r²SCAN gives FeRh2 (I4/mmm) a B0 of 227 GPa.
r²SCAN gives Ta2NbO8 (C2) a B0 of 193 GPa.
r²SCAN predicts that Sc2Zr2Ta7C9 (R-3m) has a B0 of 258 GPa.
r2SCAN+D4 gives W3Te2S12 (P1) a B0 of 27 GPa.
r²SCAN gives Cs3(TeO3)I (P3) a B0 of 7 GPa.
r2SCAN+U predicts that Ca5MgMn2As2F10 (R-3m) has a B0 of 73 GPa.
GGA-PBEsol gives MnFe2NiAl2 (Amm2) a B0 of 184 GPa.
r²SCAN predicts that Ti5Co8Ir2In5 (I4/m) has a B0 of 160 GPa.
r²SCAN gives MoFe3Al6Si2 (R-3m) a B0 of 128 GPa.
r²SCAN predicts that MnFeSi2 (P21) has a B0 of 192 GPa.
r²SCAN predicts that Nd2AlMoO6 (P21/c) has a B0 of 194 GPa.
r²SCAN gives Sr4HfSiO8 (Cmmm) a B0 of 142 GPa.